DFT (r2SCAN) predicts that ilmenite-type ZnSiO3 in R-3 has a κ_L along the highest-κ direction at 300 K (r2SCAN, BTE) of 14.60 W/(m·K) and a κ_L(isotopically pure)/κ_L(natural) − 1 (r2SCAN, 300 K) of 2.4 %.
linear response in r2SCAN gives Bi2La in Cmce an electron-phonon mass enhancement parameter λ at the r2SCAN level of 0.35.